Calculated properties

According to r2SCANh, SrPd₃O₄ in Pm3̄n, no. 223 has a formation energy per atom of -1.3 eV/atom.
At the HSE06 level, CeZnMoO₆ in P2₁2₁2, no. 18 shows a formation energy per atom of -2.2 eV/atom.